formula & space group & theory & optical dielectric constant (real part, 633 nm) & imaginary dielectric function ε$_{2}$(633 nm) \\
\hline
PtPdV$_{6}$ & Pm$\bar{3}$ & DFT (r2SCAN) & -12 & 38 \\